Computed values

Fe₁₅Si in Pm-3m; r2SCAN; real part of the dielectric function at 633 nm: -2.1; imaginary permittivity ε″ at 633 nm: 19
MnCmO₃ in Pnma; r2SCAN+U; m(Mn): -3.34 μB; magnetic moment per Cm site: 6.38 μB
BaAuGa₃ in Cmcm; r2SCAN; reflectance dip wavelength: 490 nm; reflectivity at the bottom of the spectral dip: 50 %
CaYInBr₆ in P-31c; r2SCAN+rVV10; 4d-projected electron count per Y site in the occupied bands: 1.7; 5s-projected electron count per In site in the occupied bands: 2.0; band center ε_5s − E_VBM of occupied In states: -2.26 eV; 5p-projected electron count per In site in the occupied bands: 0.8; 4p-projected electron count per Br site in the occupied bands: 5.5; band center ε_4p − E_VBM of occupied Br states: -2.55 eV
Fr5AgO2Te in P4/mmm; r2SCAN+rVV10; calculated direct band gap: 0.88 eV; calculated energy gap including spin-orbit interaction: 0.87 eV; calculated minimum direct band gap with spin-orbit coupling: 0.89 eV
La₃CeNd₂N₆ in C2/m; r2SCAN; Fermi-level DOS projected onto La 5d orbitals (per eV per La atom): 0.30; Fermi-level DOS projected onto La 4f orbitals (per eV per La atom): 0.027; Fermi-level DOS projected onto Ce 5d orbitals (per eV per Ce atom): 0.15; Fermi-level DOS projected onto Ce 4f orbitals (per eV per Ce atom): 1.00; Fermi-level DOS projected onto Nd 5d orbitals (per eV per Nd atom): 0.29; Fermi-level DOS projected onto N 2p orbitals (per eV per N atom): 0.031
BaYCoMnO₅ in Cm; r2SCAN+U; Fermi-level DOS projected onto Ba 5d orbitals (per eV per Ba atom): 0.003; Fermi-level DOS projected onto Y 4d orbitals (per eV per Y atom): 0.009; Fermi-level DOS projected onto Co 3d orbitals (per eV per Co atom): 0.12; Fermi-level DOS projected onto Mn 3d orbitals (per eV per Mn atom): 0.37; Fermi-level DOS projected onto O 2p orbitals (per eV per O atom): 0.080
NbVO₄ in C222₁; r2SCAN+U; electron effective mass: 0.81 m₀